Computed values

At the PBEsol ΔSCF on r2SCAN+rVV10 geometries level, a surface Ti atom (bonded to 5 O, and to N of the adsorbate; 1.6 Å below the adsorbate-free surface's top heavy atom) beside intact adsorbed benzotriazole on hydroxylated anatase TiO₂(001) at a terminal OH coverage of 4.7 nm⁻² (surface coverage 0.78 nm⁻²) (remark: its lab check passed, but had no case like this; the real surface's full reconstruction is left out; its calibration, in a metal, may not carry over; less sure for a transition metal in a compound) shows a Ti 2p3/2 core-level binding energy (CLBE, from the surface's pre-adsorption vacuum level, aligned to one measured peak) of 463.04 eV.

According to PBEsol ΔSCF on r2SCAN+rVV10 geometries, a surface Ti atom (bonded to 5 N, and to C of the adsorbate; 0.1 Å above the adsorbate-free surface's top heavy atom) beside the adsorbed product of the step AlEt3 → AlEt2* + Et* on bare, unpassivated (100) TiN (surface coverage 0.86 nm⁻²) (remark: its lab check passed, but had no case like this; its calibration, in a metal, may not carry over; the product may have lower forms) has a Ti 2p3/2 binding energy (referenced to the Fermi level, calibrated to one measured line) of 454.96 eV.

At the RPBE ΔSCF on r2SCAN+rVV10 geometries level, a surface Ti atom (bonded to 7 Si, and to C of the adsorbate; level with the adsorbate-free surface's top heavy atom) beside intact adsorbed BMe3 on bare TiSi₂ (001) substrate (C54 phase) (surface coverage 0.64 nm⁻²) (remark: its lab check passed, but had no case like this; the thin slab distorts; the surface is metastable, as it has a lower form; its calibration, in a metal, may not carry over; a bond of the surface opens) shows a Ti 2p3/2 binding energy (referenced to the Fermi level, calibrated to one measured line) of 453.95 eV.

At the PBEsol ΔSCF on r2SCAN+rVV10 geometries level, a Ti atom (in Cl2Ti; bonded to 2 Cl, and to 4 Co of the surface) of the adsorbed product of the step TiCl3* → TiCl2* + Cl* (earlier: TiCl4 dissociates at its bond to Cl) on pristine Co(0001) (surface coverage 1.19 nm⁻²) (remark: its lab check passed, but had no case like this; its calibration, in a metal, may not carry over; the product may have lower forms; about the mean of a spin-split line; less sure for a transition metal in a compound) shows a Ti 2p3/2 binding energy (referenced to the Fermi level, calibrated to one measured line) of 454.25 eV.

According to PBEsol ΔSCF on r2SCAN geometries, a Ti atom (bonded to 5 N at 2.06 to 2.14 Å and 1 O at 2.10 Å; bonded to the added O; 2.3 Å into the electrode from the electrode's outer plane) at interstitial O (0.3 Å into the electrode from the electrode's outer plane) in a stack of MIM structure with a monoclinic HfO₂(010) dielectric, TiN(001) electrodes and 7.5 × 10¹⁴ cm⁻² of excess O (remark: atoms' shifts narrowly missed their lab check; one small model of the interface; includes a wider rearrangement of the stack; atoms move off their sites) has a Ti 2p3/2 BE (vs. EF, calibrated to one measured line) of 455.85 eV, a Ti 2p core-level shift relative to the mean binding energy inside the defect-free electrode of 0.28 eV, an initial-state (IS) core-level shift ΔEIS of Ti 2p, with the mean binding energy inside the electrode of the defect-free system taken as zero of 0.28 eV and a final-state shift ΔE_final(Ti 2p) from the defect-free electrode-interior average of 0.00 eV.

At the PBEsol ΔSCF on r2SCAN+rVV10 geometries level, a Ti atom (bonded to 4 I, and to 4 Rh of the surface) of intact adsorbed TiI4 on pristine Rh(111) (surface coverage 1.01 nm⁻²) (remark: its lab check passed, but had no case like this; partly dissociated, with a bond stretched by over 18%; its calibration, in a metal, may not carry over; at best metastable, as a reacted form is lower; less sure for a transition metal in a compound) shows a Ti 2p3/2 binding energy (referenced to the Fermi level, calibrated to one measured line) of 454.42 eV.

At the r2SCAN ΔSCF level, a Ti atom (bonded to 2 C at 2.12 to 2.17 Å, 1 O at 2.13 Å and 2 Al at 2.78 to 2.92 Å; bonded to the added C; in the electrode's outer plane) at interstitial C (0.5 Å outside the electrode's outer plane) in a stack of monoclinic HfO₂(001) sandwiched between Ti₃AlC(001) electrodes (remark: atoms' shifts narrowly missed their lab check; one small model of the interface; the stack's own moments are left out) shows a Ti 2p3/2 BE (vs. EF, calibrated to one measured line) of 454.41 eV and a Ti 2p core-level shift relative to the mean binding energy inside the defect-free electrode of 0.24 eV.